PbTe (lead telluride) in P63/mmc, hexagonal, (11-20) surface plane, film 9.0 angstroms in thickness
functional: PBEsol
calculated lowest direct band-gap energy E_dir: 0.970 eV
lab value: bulk PbTe (rocksalt, Fm-3m): smallest direct gap = 0.32 eV (300 K)

YRhPO(100) surface in P4/nmm, tetragonal, film 7.8 angstroms in thickness
functional: HSE06
remark: doubtful
calculated lowest direct band-gap energy E_dir: 0.762 eV

RbHS (rubidium hydrosulfide) in R3m, rhombohedral, (11-20) surface plane, film 7.7 angstroms in thickness
functional: HSE12s
calculated lowest direct band-gap energy E_dir: 3.784 eV

MgGa2GeN4(100) surface in I-42m, tetragonal, film 11.4 angstroms in thickness
functional: HSE12
calculated lowest direct band-gap energy E_dir: 1.326 eV

Cd3S2Se in Cc, (010) surface, 3.6 Å film
functional: HSE06
calculated lowest direct band-gap energy E_dir: 2.866 eV

LaCuS2 in Pnma, orthorhombic
functional: vdW-DF-C09
calculated lowest direct band-gap energy E_dir: 1.796 eV

Ba2AuP in R3m, rhombohedral
functional: HISS+SOC
calculated lowest direct band-gap energy E_dir: 1.448 eV

LiCl in P42/mnm, (100) surface, 13.1 Å film
functional: HSE06
calculated lowest direct band-gap energy E_dir: 7.133 eV
lab value: bulk LiCl (rock-salt, Fm-3m): band gap = 9.5 eV (approximate)